First-principles data

Task: estimate the r²SCAN+rVV10+SOC result for monoclinic Mg2SnPbS2Se2 (space group #8).
Answer: cell volume per atom 22.8 Å³ per atom

Task: estimate the mBEEF result for tetragonal FeRhAl2 (space group #123).
Answer: cell volume per atom 12.2 Å³ per atom

Task: estimate the HISS+SOC result for monoclinic TaAu5 (space group #12) (under an applied pressure of 9 GPa).
Answer: cell volume per atom 16.5 Å³ per atom

Task: estimate the SevenNet-l3i5 (machine-learned potential) result for cubic HfCuNiAl (space group #216).
Answer: cell volume per atom 14.4 Å³ per atom